Calculated properties

bare Si(111), with adatoms and rest atoms (2×2), surface Si atom (bonded to 3 Si, and to Si of the adsorbate; 1.1 Å below the adsorbate-free surface's top heavy atom) beside reacted SiH2Cl2 (split into ClH2Si (on Si) and Cl (on Si)), coverage 0.65 per nm² by r²SCAN ΔSCF on r²SCAN+rVV10 geometries (remark: its lab check passed, but had no case like this; the real surface's full reconstruction is left out; other products may be lower) -> EB(Si 2p3/2) (adsorbate-free surface E_vac = 0, calibrated to one experimental line) 104.13 eV, ΔEB(Si 2p3/2) relative to the substrate line 0.06 eV, initial-state Si 2p3/2 chemical shift referenced to the substrate signal -0.13 eV, final-state contribution to the Si 2p3/2 core-level shift relative to the substrate peak 0.19 eV
hexagonal gallium mononitride, Fe_Ga–Liᵢ, net charge +1, electron spin 5/2, roughly Cs local symmetry by r²SCAN on HSE06 geometries -> net spin magnetization summed over all Fe sites 4.00 electrons, net spin magnetization summed over all Ga sites 0.12 electrons, net spin magnetization summed over all Li sites 0.01 electrons, net spin magnetization summed over all N sites 0.87 electrons
SiH₂I₂* → SiHI₂* + H* step on Si-terminated t-MoSi₂(112) at a PF₃ precoverage of 4.0 nm⁻², lateral cell area: 1.24 nm² by RPBE//rev-vdW-DF2 (remark: the layer has a lower arrangement that the search missed; the surface itself rearranges; the layer rearranges into a lower form than its reference; the search may have missed a lower arrangement of the layer; the clean surface was searched harder than the layer; only an estimate, as no saddle converged) -> transition-state destabilization relative to the clean surface, both energies referenced to the gas (positive = less stable) 1.36 eV
gaseous HfCp(OH)2, name: (cyclopentadienyl)dihydroxohafnium by G0W0@ωB97X-D3(BJ)//ωB97X-D3(BJ) (remark: not checked against measurements) -> EB of occupied level 13 (numbered from the HOMO, degenerate levels grouped) 18.1 eV, EB of occupied level 14 (numbered from the HOMO, degenerate levels grouped) 22.6 eV, EB of occupied level 15 (numbered from the HOMO, degenerate levels grouped) 27.0 eV, EB of occupied level 16 (numbered from the HOMO, degenerate levels grouped) 29.4 eV, EB of occupied level 17 (numbered from the HOMO, degenerate levels grouped) 39.0 eV